| Compound | Space group | Case | Functional | Theoretical band gap [eV] | observed |
|---|---|---|---|---|---|
| RuMo3C2N2 | P-3m1, no. 164 | - | hybrid DFT (HSE06) | 0.00 | - |
| Cu3Sn | P63/mmc, no. 194 | (0001) biaxial strain, ε∥ = +2%, ε⊥ = 0 | r2SCAN+SOC | 0.00 | unstrained Cu3Sn (phase not stated): band gap = 0 eV (a metal, no gap) |
| ScGaAlN3 | P3m1 | +1.5% biaxial strain in the (0001) plane | DSH | 2.85 | - |
| CaPb2BrCl5 | Cm | - | r2SCAN50 | 7.28 | - |
| Bi3SbO4F4 | Cm, no. 8 | - | RS-DDH | 4.72 | - |
| CsCaTlF4 | I4mm, no. 107 | - | GW (G0W0 from PBEsol) | 6.87 | - |
| hexagonal-diamond germanium | - | - | hybrid DFT (HSE06) | 0.32 | - |
| Ta2V2CN3 | P3m1, no. 156 | - | hybrid DFT (HSE06) | 0.00 | - |